Calculated properties

- 4H-carborundum (space group P6_3mc), vacancy–Si defect pair (Va_C–Si_C), 4H polytype, +2 charge state, C site with 4 Si neighbors at 1.89 Å: DFT (r2SCAN) (remark: such values missed their lab check) initial-state C 1s binding-energy shift from the perfect crystal (one atom 2.7 Å from the defect's centre, the lower in value of 2 sorts there) 0.98 eV, initial-state C 1s binding-energy shift from the perfect crystal (one atom 2.7 Å from the defect's centre, the higher in value of 2 sorts there) 1.07 eV, initial-state C 1s binding-energy shift from the perfect crystal (one atom 2.8 Å from the defect's centre) 1.03 eV, initial-state C 1s binding-energy shift from the perfect crystal (mean over 2 atoms 3.4 Å from the defect's centre) 1.15 eV, initial-state C 1s binding-energy shift from the perfect crystal (mean over 2 atoms 4.0 Å from the defect's centre) 1.10 eV, initial-state C 1s binding-energy shift from the perfect crystal (one atom 4.5 Å from the defect's centre) 0.99 eV